Calculated properties

neutral Rh atom interacting with a neutral Hf atom in vacuum, lowest state identified, atoms colliding head-on, vs. initial relative kinetic energy / scalar-relativistic PBE0 (remark: not checked against measurements; lacks spin-orbit coupling, which matters here) / minimum interatomic separation R$_{min}$ in a collision at 1 eV: 1.669 Å / minimum interatomic separation R$_{min}$ in a collision at 3 eV: 1.625 Å / minimum interatomic separation R$_{min}$ in a collision at 10 eV: 1.519 Å / minimum interatomic separation R$_{min}$ in a collision at 30 eV: 1.364 Å / minimum interatomic separation R$_{min}$ in a collision at 100 eV: 1.147 Å